* Ca<sub>5</sub>Ga<sub>6</sub>O<sub>14</sub> in Cmc2<sub>1</sub>, Ca<sub>Ga</sub>, site 8b at 0.24 0.1 0.27: r²SCAN with HSE06 band edges (remark: further charges may be stable) zero-phonon line for electron capture in charge state 0 3.36 eV, lattice relaxation energy for electron capture by the 0 charge state 1.09 eV, average vibrational quantum for electron capture by a centre of charge 0 54 meV, lower bound on the HR factor for electron capture at charge 0 20.3, classical CC-diagram barrier to nonradiative electron trapping by a defect of charge 0 1.17 eV, luminescence peak if a centre of charge 0 captures an electron radiatively 2.26 eV